Simulation summary

Calculations on the (010) face of Ag2AsS3 (space group No. 44) (thickness t = 22.8 Å) with PET-OMAD-S (machine-learned potential) yield an E_surf of 0.20 J/m^2.
With BEEF-vdW, we obtain for the (100) face of FrCdP (francium cadmium phosphide) (space group No. 129) (thickness t = 9.0 Å) a VBM depth below vacuum of 3.21 eV.
Calculations on the (010) face of intermetallic Ca2PtAu (space group No. 38) (thickness t = 7.8 Å) with rev-vdW-DF2 (remark: doubtful: it includes the strain energy of another functional's geometry) yield an E_surf of 1.04 J/m^2.
With DFT-HSE06, we obtain for the (11-20) face of Hf2ZrVN4 (hafnium zirconium vanadium nitride) (space group No. 160) (thickness t = 7.9 Å) (remark: doubtful: it includes the strain energy of another functional's geometry) an E_surf of 2.53 J/m^2.
With DFT-r2SCAN, we obtain for the (110) face of Mn2FeGe (manganese iron germanide) (space group No. 216) (thickness t = 6.0 Å) a theoretical electronic band gap of 0.00 eV.
With r²SCANh, we obtain for GaAl5P2As4 (space group No. 156) a theoretical largest eigenvalue gap in the neighborhood of the Fermi level of 2.148 eV and a theoretical HOMO-LUMO energy gap ΔEHL of 2.148 eV.
With DFT-PBEsol, we obtain for a neutral selenium vacancy in a sheet of CaMgP2Se6 (30-atom supercell, elemental reference states) an E_form of 1.01 eV.
With HSE12s, we obtain for calcium at the magnesium position in intermetallic SrMg2Rh2 (space group No. 139) (5.56% Ca substitution) an electronic density of states near the Fermi level (within about 0.4 eV) of 0.306 states/eV per atom.